Computed values

rock-salt GaTe [Fm-3m], B substituting for Te, 1 in 16 by mBEEF (remark: doubtful: it includes the strain energy of another functional's geometry) → substitutional energy 2.7 eV
monoclinic Pd6SnTe2 [Cm], Ga_Sn, sublattice concentration 1/4 by HSE06 → substitutional energy 0.0 eV
chalcostibite CuSbS2 [Pnma], W substituting for Cu, 1 in 8 by PET-OMat-S (machine-learned potential) → substitutional energy 2.2 eV
trigonal FeCo3Ni8 [P-31m], Au_Ni (next to 3 Fe and 9 Ni), sublattice concentration 1/24 by MS-PBEl (remark: doubtful: it includes the strain energy of another functional's geometry) → substitutional energy 0.6 eV